{"compound": "NbCrTe5", "space_group": "P21/m, No. 11", "system": "(100) face, 8.8 Å thick film", "method": "DFT (PBEsol)", "density of states N(E) averaged over approximately E_F ± 0.2 eV [states/eV per atom]": 0.683, "near-E_F spin polarization [%]": 44.99, "maximum site-projected spin moment [μB]": 2.343}
{"compound": "CmPd3", "space_group": "Pm-3m, No. 221", "system": "(111) face, 4.7 Å thick film", "method": "r2SCAN+SOC", "remark": "not the ground state; doubtful: it includes the strain energy of another functional's geometry", "E_surf [J/m^2]": 1.33}
{"compound": "FePt6Ni5", "space_group": "Cmmm", "system": "neutral Pt vacancy (next to 1 Fe, 7 Ni and 4 Pt), 36-atom cell, from the pure elements", "method": "PET-OMat-S (machine-learned potential)", "E_form [eV]": 1.77}
{"compound": "W2TiVO8", "space_group": "Imm2", "method": "DFT (PBEsol)", "remark": "without LO-TO splitting", "ω_max(Γ) [cm^-1]": 772}
{"compound": "FeCo2B", "system": "(010) film, ~10 Å thick, outermost Co replaced by Mn", "method": "r2SCAN meta-GGA", "electron work function [eV]": 3.77}
{"compound": "LaCoIrGe2", "space_group": "I-4m2, No. 119", "system": "(100) face, 4.1 Å thick film", "method": "HSE06 hybrid DFT", "calculated VBM–CBM gap [eV]": 0.00}
{"compound": "delafossite CuAlO2", "space_group": "R-3m, No. 166", "system": "Sb atom occupying a Cu lattice site, substitution level 1/13", "method": "r2SCAN+D3(BJ)", "cell spin magnetic moment [μB]": 2, "maximum site-projected spin moment [μB]": 0.191}
{"compound": "TaMoS2Te2", "space_group": "Pm, No. 6", "system": "neutral Mo self-interstitial, 24-site supercell, all Δμ = 0 relative to the elemental phases", "method": "HSE06 hybrid DFT", "remark": "doubtful: it includes the strain energy of another functional's geometry", "E_form [eV]": 1.15}
{"compound": "NiTe2V2O10", "space_group": "P-1, No. 2", "system": "neutral vacant O site (next to 1 Ni and 2 Te), 30-site supercell, all Δμ = 0 relative to the elemental phases", "method": "DFT (PBEsol)", "E_form [eV]": 2.76}
{"compound": "Ge3Bi2S6", "space_group": "Cm, No. 8", "system": "As atom occupying a S lattice site (site 3 of 6), substitution level 1/18", "method": "GAM", "remark": "doubtful: it includes the strain energy of another functional's geometry", "substitution energy [eV]": 0.30}
{"compound": "TiTaMo2Co12", "space_group": "P-6m2", "method": "HISS", "density of states N(E) averaged over approximately E_F ± 0.4 eV [states/eV per atom]": 0.345}
{"compound": "Ta6Mo", "space_group": "R-3, No. 148", "system": "(10-10) face, 10.5 Å thick film", "method": "HSE06 hybrid DFT", "remark": "doubtful: it includes the strain energy of another functional's geometry", "E_surf [J/m^2]": 2.95}